r²SCAN with half a core hole run on amorphous indium-gallium oxide (1:2 In:Ga), O atom (neighbours Ga at 1.82 Å (which has 4 O), Ga at 1.94 Å (5 O), Ga at 1.96 Å (5 O); 2.17 Å from the defect) at an O vacancy (charge +2; the missing O was bonded to 2 In and 1 Ga; nearest metals Ga at 2.1 Å, In at 2.2 Å, In at 2.4 Å, Ga at 2.9 Å and Ga at 3.4 Å), 1 eV broadening, energy scale calibrated to ZnO's measured peak (remark: such values missed their lab check; a learned potential made the glass) finished: O K-edge XANES onset energy at σ = 0.25 Mb = 533.07 eV, centre of gravity of the oxygen K-edge X-ray absorption spectrum over 528–548 eV = 539.25 eV, O K-edge XANES peak energy (peak 1 of 3) = 536.8 eV, energy of the 2nd of 3 peaks in the O K-edge XANES = 540.9 eV, O K-edge photoabsorption peak location (no. 3 of 3) = 545.7 eV
binary-encounter-Bethe (BEB) theory on Hartree-Fock orbitals with an ωB97M-V threshold run on gaseous S(OMe)2, name: dimethoxosulfur (remark: this method missed its lab check) finished: maximum total electron-impact ionization cross section = 11.6 Å²
r²SCAN + harmonic transition-state theory run on SiO₂/Si₀.₇₅Ge₀.₂₅(001) strained to Si, Si dangling bond (backed by two Si and one Ge, a centre of the Pb family) near the interface, 0.9 Å into the Si0.75Ge0.25 from interface 1, total charge 0, reaction: Si-H + H2S → Si-SH + H2 (remark: one path at one site in one model; the products have a lower arrangement; only H's modes are counted; no tunnelling; not checked against measurements) finished: reverse H/D kinetic isotope effect at 125 °C = 2.8, reverse H/D kinetic isotope effect at 400 °C = 2.2
HSE06 on r²SCAN geometries run on InP (space group F4̄3m, no. 216), ordered alloy with Si substituting for 1 of 8 P atoms, neutral In8P7Si cell of symmetry F-43m, in shear on (111) along [11-2], other stresses relaxed (remark: not checked against measurements; earlier instabilities weren't tested) finished: ideal shear strength τ_max (estimated at the strain where the r2SCAN stress peaks) = 5.01 GPa